First-principles data

Formula	System	Method	Remark	Result
amorphous-phase InGaZnO₄	O atom (bonded to 1 Ga and 3 Zn; 1.97 Å from the defect) at interstitial H (charge +1; as a hydroxyl; nearest metals Zn at 2.3 Å, In at 2.5 Å, In at 2.6 Å, Ga at 2.8 Å and Zn at 3.0 Å)	DFT (r2SCAN)	such values missed their lab check; a learned potential made the glass; the sign means little, as η is near 1	¹⁷O NMR quadrupolar coupling parameter C_Q -3.65 MHz; ηQ 0.94
a-InGaZnO (In:Ga:Zn = 2:2:1)	O atom (bonded to 2 Ga and 1 Zn; 3.95 Å from the defect) at interstitial H (charge +1; as a hydroxyl; nearest metals Zn at 2.4 Å, Zn at 2.6 Å, In at 2.7 Å, In at 2.7 Å and In at 2.8 Å)	HSE06 on r2SCAN geometries	such values missed their lab check; a learned potential made the glass	¹⁷O NMR quadrupolar coupling parameter C_Q 6.57 MHz
amorphous In-Ga mixed oxide with a molar In-to-Ga ratio of 1:1	O atom (bonded to 3 In and 1 Ga at 1.96 to 2.21 Å), defect-free, quenched sample 3	DFT (r2SCAN)	such values missed their lab check; a learned potential made the glass	¹⁷O NMR quadrupolar coupling parameter C_Q 2.98 MHz; ηQ 0.70